[one-shot HSE06 on r²SCAN+rVV10 orbitals and geometries] a free-standing (001) film of 6 cation layers cut from tetragonal (P42/nmc) ZrO2, indexed on a 3.6 × 3.6 × 5.2 Å cell, with 1 NH3 taken up on each face per 26 Å² cell (remark: not checked against measurements; the film left that phase as it relaxed, and what it became depends on the search): surface excess energy per unit area relative to the parent crystal and gaseous NH3 at 0 K, averaged over both sides = 0.479 J/m^2, relative energy (references: bulk monoclinic P21/c and free NH3, 0 K) = 225.4 meV per cation
[one-shot HSE06 on r²SCAN+rVV10 orbitals and geometries] freestanding (101)-oriented Hf0.5Zr0.5O2 thin film 8 cation layers thick, cut from the ferroelectric orthorhombic Pca2_1 phase, polar along c, Hf and Zr ordered in alternate layers, after adsorption of 3 HCl on each face of the 37 Å² cell (remark: not checked against measurements; includes the effect of the field from its faces' net charge; it may have no barrier to the lower form; only metastable): surface excess energy per unit area relative to the parent crystal and gaseous HCl at 0 K, averaged over both sides = 0.141 J/m^2, relative energy (references: bulk monoclinic P21/c and free HCl, 0 K) = 106.7 meV per cation